Calculated properties

When the (N_C + N_C) complex in 4H-SiC (ground-state configuration in each charge state) is calculated with DD-r2SCAN (remark: the pair may not be bound; not checked against measurements), the relaxation volume (charge +1, Fermi level at the valence band top) is -4.6 Å³, the relaxation volume (charge +1, Fermi level at the conduction band bottom) is -4.1 Å³, the slope of the formation energy with tensile biaxial strain in the (001) plane (charge +1, Fermi level at the valence band top) is 58 meV/%, the slope of the formation energy with tensile strain under uniaxial stress along [100] (charge +1, Fermi level at the valence band top, minimum over orientations) is 3 meV/% and the slope of the formation energy with tensile strain under uniaxial stress along [100] (charge +1, Fermi level at the valence band top, maximum over orientations) is 63 meV/%.
We ran DFT-HSE06 on C on N's site next to S on N's site in wurtzite AlN (space group P63mc) (in its lowest form at each charge) (remark: not checked against measurements) and found that its relaxation volume (charge +1, Fermi level at the valence band top) is 15.5 Å³, its relaxation volume (charge +1, Fermi level at the conduction band bottom) is 22.5 Å³, its slope of the formation energy with tensile biaxial strain in the (001) plane (charge +1, Fermi level at the valence band top) is -262 meV/%, its slope of the formation energy with tensile strain under uniaxial stress along [100] (charge +1, Fermi level at the valence band top, minimum over orientations) is -100 meV/% and its slope of the formation energy with tensile strain under uniaxial stress along [100] (charge +1, Fermi level at the valence band top, maximum over orientations) is -89 meV/%.
We ran DFT-HSE06 on the (Y_Hf + Nb_Hf) complex in baddeleyite-type HfO₂ (ground-state configuration in each charge state) (remark: not checked against measurements) and found that its relaxation volume (charge 0) is 3.0 Å³, its slope of the formation energy with tensile biaxial strain in the (001) plane (charge 0) is -46 meV/% and its slope of the formation energy with tensile strain under uniaxial stress along [100] (charge 0) is -16 meV/%.